| Compound | Functional | Remark | Shortest Ta-Ta distance [Å] |
|---|---|---|---|
| Σ35 (513)[11-2] symmetric tilt grain boundary in bcc Ta | r2SCAN | may depend on the cell's size | 2.60 |